DFT results

Formula, Space group, System, experiment, Method, Remark, Ionization potential [eV]
rhombohedral GeBi2Te4, "R-3m, rhombohedral", "two-dimensional structure, 1 layer", -, r²SCAN, -, 5.44
tetragonal BeCdSn2P4, "I-4, tetragonal", "(100) surface plane, 14.2 Å film", -, r²SCAN, -, 4.87
2H-SnS2, P-3m1, "sheet, 3 layers", "SnS2 (P-3m1): ionisation energy 6.44 eV (single crystal, 300 K, slight surface contamination, possible band bending, XPS)", r2SCAN+D3(BJ), -, 7.07
trigonal ordered GaP0.5As0.5, "P3m1, trigonal", "(11-20) surface plane, 5.9 Å film", -, PBEsol, -, 5.46
trigonal Pb3SSeTe, "P3m1, trigonal", "(11-20) surface plane, 4.4 Å film", -, PBEsol, -, 4.90
trigonal ordered Hg0.5Zn0.5S, "P3m1, trigonal", "(11-20) surface plane, 7.9 Å film", -, RPBE, -, 5.83
Hg5SSe4, R3m, "(11-20) surface, 8.6 Å film", -, PBEsol, -, 5.33
monoclinic In6Se5S, "Cm, monoclinic", "two-dimensional structure, 2 layers", -, PBE+D3(BJ), doubtful, 5.74
LuF3, P-3m1, "(10-10) surface, 10.1 Å film", -, PBE, -, 8.73
rhombohedral ScInO3, "R3c, rhombohedral", "(11-20) surface plane, 10.8 Å film", -, BLYP, -, 6.24
rhombohedral Y2ScAlO6, "R-3, rhombohedral", "(11-20) surface plane, 5.5 Å film", -, LDA, -, 6.42
Sc2Sb2SeTe5, Cm, "(010) surface, 8.0 Å film", -, PBE, -, 4.78
rhombohedral ordered InP0.5As0.5, "R3m, rhombohedral", "(11-20) surface plane, 8.5 Å film", -, PBE+D3(BJ), -, 5.00
trigonal ordered Cd0.5Hg0.5Te, "P3m1, trigonal", "(11-20) surface plane, 4.6 Å film", -, HSE06, -, 5.86
rhombohedral SnBiSbTe4, "R3m, rhombohedral", "two-dimensional structure, 2 layers", -, optB88-vdW, doubtful, 5.01
trigonal Mg2H2O3, "P-3m1, trigonal", "two-dimensional structure, 1 layer", -, r²SCAN, -, 4.03
monoclinic Ge2Sb2Te5 (GST225), "Cm, monoclinic", "(010) surface plane, 6.1 Å film", -, HSE06, -, 4.81
trigonal La2YLuO6, "P3m1, trigonal", "(11-20) surface plane, 7.6 Å film", -, WC, -, 3.96
orthorhombic In2GaAsSb2, "Imm2, orthorhombic", "(100) surface plane, 8.9 Å film", -, r²SCAN, -, 4.83
zinc blende aluminium nitride, -, "(110) surface plane, 7.8 Å film", "AlN (P63mc): ionisation energy 9.5 eV (air-exposed epitaxial film, unchanged after sputter and anneal, synchrotron ARUPS)", HSE03, -, 6.17
Bi2Sb2S3Te3, -, two-dimensional structure, -, WC, doubtful, 6.03
anatase-type zirconium(IV) oxide, -, "(110) surface plane, 7.0 Å film", -, PBE, -, 5.77
trigonal BeZnO2, "P3m1, trigonal", "(11-20) surface plane, 7.4 Å film", -, PBE, -, 6.01
Sn2CGe, P3m1, "(11-20) surface, 3.9 Å film", -, PBE, -, 4.16